{"formula": "monoclinic BiSbSe3", "sg": "Cc, no. 9", "case": "+1% biaxial strain parallel to (100)", "xc": "WC", "remark": "doubtful: the gap is so narrow that the bands may be inverted", "hole mass (harmonic mean over directions) [m_e]": 0.565}
{"formula": "Li2TaNbO6", "sg": "R-3", "case": "+2.4% biaxial strain in the (0001) plane", "xc": "GGA-PBE", "hole mass (harmonic mean over directions) [m_e]": 1.865}
{"formula": "ScTaO4", "sg": "Cmc21", "xc": "r2SCAN meta-GGA", "remark": "doubtful", "hole mass (harmonic mean over directions) [m_e]": 1.692}
{"formula": "3C-AlN", "case": "-2% biaxial strain parallel to (111)", "xc": "GLLB-SC", "hole mass (harmonic mean over directions) [m_e]": 0.673}
{"formula": "rhombohedral Cd3Mg4S4Se3", "sg": "R3m, no. 160", "case": "+2.4% equibiaxial strain in (11-20), other strain components zero", "xc": "DFT-LDA", "hole mass (harmonic mean over directions) [m_e]": 0.421}
{"formula": "HfZrGe2O8", "sg": "I-4m2", "xc": "RPBE+U", "hole mass (harmonic mean over directions) [m_e]": 2.551}
{"formula": "GeSiO4", "sg": "Pc", "case": "+1.5% uniaxial strain along [010]", "xc": "GGA-PBEsol", "hole mass (harmonic mean over directions) [m_e]": 2.606, "energy relative to the unstrained cell [meV/atom]": 0.358, "uniaxial stress, positive in tension [GPa]": 0.606}
{"formula": "trigonal GeC5", "sg": "P3m1, no. 156", "case": "+2.4% equibiaxial strain in (0001), other strain components zero", "xc": "GFN1-xTB (tight binding)", "hole mass (harmonic mean over directions) [m_e]": 0.718, "energy relative to the unstrained cell [meV/atom]": 20.53, "mean in-plane stress, positive in tension [GPa]": 17.13}
{"formula": "orthorhombic AuBiCl4", "sg": "Cmmm, no. 65", "xc": "r²SCAN+D3(BJ)", "remark": "doubtful", "hole mass (harmonic mean over directions) [m_e]": 1.344}
{"formula": "monoclinic B2Nb2SO7", "sg": "Cm, no. 8", "case": "-3% biaxial strain parallel to (010)", "xc": "GGA-PBE", "hole mass (harmonic mean over directions) [m_e]": 1.311, "energy relative to the unstrained cell [meV/atom]": 26.47, "mean in-plane stress, positive in tension [GPa]": -14.27}
{"formula": "beta-NaFeO2-type LiInSe2", "case": "-3% biaxial strain parallel to (010)", "xc": "PBEsol+D3", "hole mass (harmonic mean over directions) [m_e]": 0.434}
{"formula": "In5BP6", "sg": "Cm", "xc": "DFT-LDA", "hole mass (harmonic mean over directions) [m_e]": 0.171}